Within EAM (force field), ZrAuCu$_{4}$ [F-43m] (under biaxial strain of +1.6% in the (111) plane) is found to have a volume of 14 Å³/atom.

Within HSE06+D3(BJ), BiSbSeTe2 [P2/m] (+0.75% uniaxial strain along [010]) is found to have a volume of 30 Å³/atom.

HfZrCl$_{4}$ [Pm] was studied in PET-OMat-S+D3(BJ) (machine-learned potential), where its volume equals 21 Å³/atom.

Ca2Si3 [C2/m] was studied in r2SCAN+rVV10, where its volume equals 23 Å³/atom.